Simulation summary

Task: estimate the r2SCAN+rVV10 with HSE06 band edges result for a monoclinic HfS3(001)/InSe(0001) [P63/mmc] heterostructure.
Answer: Ev(HfS3) - Ev(InSe) -0.813 eV and Ec(HfS3) - Ec(InSe) 0.00267 eV